Computed values

[DFT-LDA] TeSeO6 (space group Pnn2, orthorhombic) (remark: doubtful: it includes the strain energy of another functional's geometry): mixing enthalpy with respect to Pnna TeO3 and Pnna SeO3 = 5.014 meV atom⁻¹